HSE06 run on wurtzite GaN (P63mc), Ga on N's site, net spin 3 μB at charge +1 and 2 μB at charge 0 (remark: such energies were too low in their lab check) finished: Eem^vert (e⁻ capture, initial q = +1) = 0.48 eV, vertical electron photoionization energy of the defect in charge state 0 = 1.63 eV, classical (Franck-Condon) emission energy for radiative hole capture at charge 0 = 1.58 eV, vertical excitation energy from the VBM to the defect level, initial charge state +1 = 2.73 eV
r2SCAN run on monoclinic HfO2, As_Hf center, μ_tot(q = -4) = 1 μB, μ_tot(q = -5) = 0 μB (remark: it has rearranged away from the named sites; one charge is never the lowest (negative U); the host also self-traps holes; such energies were too low in their lab check) finished: classical (Franck-Condon) emission energy for radiative hole capture at charge -5 = 3.00 eV
DD-r2SCAN run on beta-Si3N4 (P63/m, #176), Ti_i center, μ_tot(q = +2) = 2 μB, μ_tot(q = +1) = 3 μB (remark: such values missed their lab check) finished: Eem^vert (e⁻ capture, initial q = +2) = 3.08 eV, vertical electron photoionization energy of the defect in charge state +1 = 4.14 eV, classical (Franck-Condon) emission energy for radiative hole capture at charge +1 = 2.81 eV, vertical excitation energy from the VBM to the defect level, initial charge state +2 = 3.87 eV
HSE06 run on beta-Ga2O3 (C2/m), vacancy of Ga, on the Ga site with 4 O neighbours at a mean 1.84 Å, net spin 1 μB at charge -2 and 0 μB at charge -3, in a metastable form at charge -2 (remark: one charge is never the lowest (negative U); such energies were too low in their lab check) finished: Eem^vert (e⁻ capture, initial q = -2) = 0.93 eV, vertical electron photoionization energy of the defect in charge state -3 = 3.29 eV
HSE06 run on 4H-SiC, Be_C center, at the k site of C, total magnetic moment 0 μ_B for q = +4 and 1 μ_B for q = +3 (remark: it has rearranged away from the named sites; an unsure charge correction; such energies were too low in their lab check) finished: Eem^vert (e⁻ capture, initial q = +4) = 1.90 eV, vertical electron photoionization energy of the defect in charge state +3 = 2.97 eV, classical (Franck-Condon) emission energy for radiative hole capture at charge +3 = 0.17 eV, vertical excitation energy from the VBM to the defect level, initial charge state +4 = 1.24 eV
DD-r2SCAN run on w-AlN, V_N center, μ_tot(q = +1) = 0 μB, μ_tot(q = 0) = 1 μB (remark: such values missed their lab check) finished: Eem^vert (e⁻ capture, initial q = +1) = 0.92 eV, vertical electron photoionization energy of the defect in charge state 0 = 2.91 eV, classical (Franck-Condon) emission energy for radiative hole capture at charge 0 = 3.74 eV, vertical excitation energy from the VBM to the defect level, initial charge state +1 = 5.73 eV
HISS run on diamond cubic Si (Fd-3m, #227), V_Si-H_i complex, μ_tot(q = 0) = 1 μB, μ_tot(q = -1) = 2 μB (remark: the spin is unsure; such values missed their lab check) finished: Eem^vert (e⁻ capture, initial q = 0) = 0.18 eV, vertical electron photoionization energy of the defect in charge state -1 = 0.60 eV, classical (Franck-Condon) emission energy for radiative hole capture at charge -1 = 0.82 eV, vertical excitation energy from the VBM to the defect level, initial charge state 0 = 1.25 eV
DD-r2SCAN run on α-quartz SiO2, P_O center, total spin moment of 1 μB in the +2 charge state and 2 μB in the +1 charge state, with a metastable structure in the +1 charge state (remark: it has rearranged away from the named sites; such values missed their lab check) finished: Eem^vert (e⁻ capture, initial q = +2) = 3.19 eV, vertical electron photoionization energy of the defect in charge state +1 = 8.68 eV, classical (Franck-Condon) emission energy for radiative hole capture at charge +1 = 1.90 eV, vertical excitation energy from the VBM to the defect level, initial charge state +2 = 7.39 eV